atomic O adsorbed on TiN(111), with a full layer of O in the places of the next N, adsorbate density 1.08 nm^-2 by vdW-DF2 (remark: an idealized termination; a bond of the surface opens) -> shortest adsorbate–surface O–Ti distance 1.64 Å